DFT results

Within PBEsol, hexagonal B1 Si1 Sn1 Zr6 [P-62m, No. 189] is found to have a volume per atom of 19.2 Å³ per atom.